Compound, System, Theory, Remark, Result
bare TiN(100), "reaction Ru(tmm)(CO)3 → Ru(tmm)(CO)2* + CO* (Ru(tmm)(CO)3 = tricarbonyl(trimethylenemethane)ruthenium) at a full inhibitor layer of 1,3-dimethylimidazol-2-ylidene (bound by IMe → C5H7N2* + ½ H2; 3.4 per nm²), 1.78 nm² cell, gas at 10 Pa", transition-state theory on rev-vdW-DF2//r2SCAN+rVV10, "not checked against measurements; a product has no bond to the surface, and might desorb; an unconfirmed saddle; its electronic state is in doubt; with estimated vibrations", log10 of the reverse rate constant in s⁻¹ (250 °C) 4.8
aminated m-HfO2(001) with 3.8 bridging NH2/nm² and 3.8 bridging OH/nm², "reaction O-H* + HfCl4 → O-HfCl3* + HCl, surface cell area 1.06 nm²", HSE06-D3(BJ)//r2SCAN+rVV10, not checked against measurements; the slab has a lower form, reaction energy (from the separated reactants to the adsorbed products) -2.51 eV; reaction energy (from the separated reactants to the separated products) -1.92 eV; desorption energy of the gaseous product 0.60 eV
bare Cu(111), "H2O adsorbed on a full inhibitor layer of benzenethiol (bound by PhSH → C6H5S* + ½ H2; 5.4 per nm²), 1.48 nm² cell", r2SCAN+rVV10, includes a rearrangement of the surface, shortest distance from the molecule's O to the surface's Cu 2.13 Å; shortest distance from the molecule's H to the surface's S 2.13 Å; net Bader charge of the adsorbed molecule -0.01 e
"amorphous WO3 with 4.1 OH per nm² (a model of tungsten's native oxide), carrying the product of O-H* + Ru(EtCp)(NC4H4) → O-Ru(EtCp)* + pyrrole", "H2 adsorbed, in-plane cell area 1.46 nm², pressure of the gas 10 Pa", transition-state theory on HSE06-D3(BJ)//r2SCAN+rVV10, not checked against measurements; includes a rearrangement of the surface; one patch of a glass that a learned potential made; the reference surface relaxed to a lower form, "log10 of the equilibrium fractional coverage by the intact molecule, ignoring reactions (250 °C) -5.1"
clean Ru(0001), "reaction C2F3O2* + H2 → CF3COOH + H* at a full inhibitor layer of CF3COOH (bound by CF3COOH → C2O2F3* + ½ H2; 6.3 per nm²), in-plane cell area 1.57 nm², pressure of the gas 10 Pa", transition-state theory on optB88-vdW//r2SCAN+rVV10, r2SCAN+rVV10 missed its lab check on layers' densities and losses; the loss may only thin the layer, "log10 of the net rate per site in s⁻¹, ignoring competing reactions (150 °C) -3.7; log10 of the net rate per site in s⁻¹, ignoring competing reactions (250 °C) -2.5; log10 of the net rate per site in s⁻¹, ignoring competing reactions (350 °C) -1.7; log10 of the net rate per site in s⁻¹, ignoring competing reactions (450 °C) -1.1"
amorphous SiO2 with 4.1 OH/nm², "reaction Co(CO)3(NO) → Co(CO)2(NO)* + CO at a full inhibitor layer of (dimethylamino)trimethylsilane (bound by SiMe3(NMe2) + H* → SiC3H9* + C2H7N; 2.8 per nm²), surface cell area 1.45 nm²", r2SCAN+rVV10, not checked against measurements; one patch of a glass that a learned potential made; the slab has a lower form, "transition-state energy (relative to the separated reactants) 1.24 eV; activation barrier (from the adsorbed state) 1.71 eV; shift of the transition-state energy by the inhibitor (inhibited less uninhibited surface, each at its best site) 0.35 eV; reaction energy (from the separated reactants to the adsorbed products) 1.18 eV; reaction energy (from the separated reactants to the separated products) 1.30 eV"
amorphous Si3N4 with 4.3 NH2 and 4.3 NH per nm², "reaction NH2* + OctPO3H2 → C8H18O3P* + NH3 (OctPO3H2 = octylphosphonic acid), 2.33 nm² cell, gas at 10 Pa", transition-state theory on r2SCAN+rVV10, this method missed its lab check on sticking probabilities; its edge-sharing tetrahedra may be unusually reactive; one patch of a glass that a learned potential made; other bonds change too; the slab has a lower form, "log10 of the net rate per site in s⁻¹, ignoring competing reactions (150 °C) 3.0; log10 of the net rate per site in s⁻¹, ignoring competing reactions (250 °C) 4.0; log10 of the net rate per site in s⁻¹, ignoring competing reactions (350 °C) 3.2; log10 of the net rate per site in s⁻¹, ignoring competing reactions (450 °C) 1.9"
"Si(100)-(2×1), with one H on each dimer atom, carrying the product of Si-H* + Ru(tmm)(CO)3 → Si-Ru(CO)3(tmm·H)*", "H2 adsorbed, surface cell area 1.18 nm²", HSE06-D3(BJ)//r2SCAN+rVV10, not checked against measurements; the precursor's own reaction is doubtful, molecular adsorption energy (negative if bound) -0.05 eV
clean W(110), "reaction Hf(NMe2)4 → C8H23HfN4* + H* (by C-H scission; Hf(NMe2)4 = tetrakis(dimethylamido)hafnium) at a full inhibitor layer of pinacolborane (bound by HBpin → BC6H12O2* + ½ H2; 2.7 per nm²), less one molecule per cell,, surface cell area 1.48 nm²", rev-vdW-DF2//r2SCAN+rVV10, not checked against measurements, "transition-state energy (relative to the separated reactants) -0.27 eV; activation barrier (from the adsorbed state) 0.73 eV; shift of the transition-state energy by the inhibitor (inhibited less uninhibited surface, each at its best site) 2.77 eV"
(110) face of molybdenum with a half monolayer of atomic oxygen adsorbed in threefold hollow positions (2×1 periodicity), "reaction [C6H6N]* + Hf(NMe2)4 → NMe2* + [C6H6N]Hf(NMe2)3 (Hf(NMe2)4 = tetrakis(dimethylamido)hafnium) at a full inhibitor layer of aniline (bound by aniline → C6H6N* + ½ H2; 3.9 per nm²), in-plane cell area 1.82 nm², pressure of the gas 10 Pa", transition-state theory on r2SCAN+rVV10, "not checked against measurements; from a constrained structure, not a true saddle; the final products' energy is unknown; with estimated vibrations", "log10 of the net rate per site in s⁻¹, ignoring competing reactions (150 °C) -44.1; log10 of the net rate per site in s⁻¹, ignoring competing reactions (250 °C) -37.1; log10 of the net rate per site in s⁻¹, ignoring competing reactions (350 °C) -32.3"
(0001) facet of wurtzite-type ZnO bearing 5.6 bridging hydroxyl (OH) groups per square nanometer, "reaction O-H* + RuCp2 → O-Ru(C5H5)* + CpH (RuCp2 = bis(cyclopentadienyl)ruthenium), in-plane cell area 1.08 nm², pressure of the gas 10 Pa", transition-state theory on optB88-vdW//r2SCAN+rVV10, r2SCAN+rVV10 missed its lab check on sticking probabilities; the polar slab has an unscreened field, "log10 of the net rate per site in s⁻¹, ignoring competing reactions (150 °C) -10.8; log10 of the net rate per site in s⁻¹, ignoring competing reactions (250 °C) -8.8; log10 of the net rate per site in s⁻¹, ignoring competing reactions (350 °C) -7.5; log10 of the net rate per site in s⁻¹, ignoring competing reactions (450 °C) -6.5"
"amorphous MoO3 slab with a surface OH density of 4.1 per nm², modeling the native oxide on molybdenum", "bis(ethylcyclopentadienyl)ruthenium adsorbed on a full inhibitor layer of bis(dimethylamino)dimethylsilane (bound by SiMe2(NMe2)2 + H* → SiC4H12N* + C2H7N; 2.0 per nm²), less one molecule per cell,, in-plane cell area 1.46 nm², pressure of the gas 10 Pa", transition-state theory on rev-vdW-DF2//r2SCAN+rVV10, "not checked against measurements; one patch of a glass that a learned potential made; the adsorbed precursor is ionized, so this holds only at about one per cell; with estimated vibrations", "log10 of the equilibrium fractional coverage by the intact molecule, ignoring reactions (250 °C) -6.8"
clean Ta(110), "reaction Ru(tmm)(CO)3 → C7H5O3Ru* + H* (by C-H scission; Ru(tmm)(CO)3 = tricarbonyl(trimethylenemethane)ruthenium), surface cell area 1.23 nm²", rev-vdW-DF2//r2SCAN+rVV10, r2SCAN+rVV10 missed its lab check on barriers; the adsorbed molecule has a nearly broken bond, activation barrier (from the adsorbed state) 0.57 eV
a-Al2O3 surface covered with fluorine at 7.2 atoms/nm², "MoCl5 adsorbed on a full inhibitor layer of aniline (bound by aniline → aniline*; 0.9 per nm²), surface cell area 1.11 nm²", transition-state theory on HSE06-D3(BJ)//r2SCAN+rVV10, not checked against measurements; one patch of a glass that a learned potential made; the slab has a lower form; with estimated vibrations, Arrhenius activation energy of molecular desorption (400 °C) 1.05 eV; log10 of the rate constant of molecular desorption in s⁻¹ (250 °C) 8.5; log10 of the rate constant of molecular desorption in s⁻¹ (400 °C) 10.8; log10 of the rate constant of molecular desorption in s⁻¹ (550 °C) 12.2
GaN(0001) with 3/4 ML OH and 1/4 ML H2O on the top-layer Ga atoms, "reaction O-H* + MoF6 → O-MoF5* + HF, in-plane cell area 1.05 nm², pressure of the gas 10 Pa", transition-state theory on r2SCAN+rVV10, this method missed its lab check on sticking probabilities; a higher saddle may lie on the way; includes a surface proton's move; the polar slab has an unscreened field; the slab has a lower form, Arrhenius activation energy of the reaction from the adsorbed state (250 °C) 0.60 eV; log10 of the prefactor of the reaction from the adsorbed state in s⁻¹ (250 °C) 13.8; log10 of the rate constant of the reaction from the adsorbed state in s⁻¹ (250 °C) 8.0